Within HSE06 hybrid DFT, interstitial nitrogen in zincite (zinc oxide) (charge +1, spin 1, about Cs symmetry, nucleus: Zn with 3 O at 1.92 to 1.93 Å and 1 N at 2.07 Å, 2.07 Å from the atom with the most spin, mean of 2 alike) (remark: the isotropic part lacks core polarization) is found to have a principal ⁶⁷Zn hyperfine value (smallest in size) of -1.09 MHz, a principal ⁶⁷Zn hyperfine value (middle in size) of -1.95 MHz and a principal ⁶⁷Zn hyperfine value (largest in size) of 9.36 MHz.
A hafnium atom occupying an indium lattice site next to a zinc vacancy in InGaZnO4 (IGZO) (P2/m, monoclinic) (Ga and Zn ordered in rows, charge 0, spin 1/2, on the In site with 6 O at a mean 2.19 Å, about C1 symmetry, nucleus: Zn with 4 O at 1.97 to 1.99 Å, 1.99 Å from the atom with the most spin) was studied in HSE06 hybrid DFT (remark: this charge is never the stable one; the isotropic part lacks core polarization), where its principal ⁶⁷Zn hyperfine value (smallest in size) equals -14.4 MHz, its principal ⁶⁷Zn hyperfine value (middle in size) equals -14.6 MHz and its principal ⁶⁷Zn hyperfine value (largest in size) equals -17.9 MHz.